compound & case & theory & remark & result \\
\hline
F_O in amorphous In-Ga-Zn-O (In:Ga:Zn = 1:2:1) & at an O site originally bonded to Zn at 1.87 Å, Zn at 1.91 Å, In at 1.99 Å & HISS & a learned potential made the glass; not checked against measurements; one site in one model & Fermi level, counted upwards from the conduction band minimum, at which the ion takes two electrons and parts into a neutral O vacancy and a distant ion (charge +1) -0.25 eV \\
amorphous In-Zn oxide (In:Zn = 1:1) & O atom (bonded to 1 In and 2 Zn; 3.27 Å from the defect) at an O vacancy holding one H (charge -1; as H on metal; the missing O was bonded to 1 In and 2 Zn; nearest metals Zn at 1.7 Å, Zn at 1.9 Å, In at 2.1 Å, Zn at 3.3 Å and Zn at 3.5 Å) & r2SCAN & not checked against measurements; a learned potential made the glass; it may ionize in a larger cell; metals trap two of the electrons, and in HSE06 such forms are almost never as stable as charge +1; without the cell's charged background, about 0.2 eV higher per unit of positive charge; with the core hole its sign may differ & initial-state O 1s binding energy relative to the average for oxygen in the defect-free film -0.34 eV; O 1s binding energy shift without final-state effects, relative to the same atom in the absence of the defect 0.06 eV \\